Pb2CdSnSe2S2 (space group No. 6), biaxial ε_∥ = +1.6%, (100) plane by MACE-MPA-0 (machine-learned potential) -> volume 26.9 Å3/atom
ZnSn3O4 (space group No. 107) by DD-RSH-CAM -> calculated min. direct gap 2.787 eV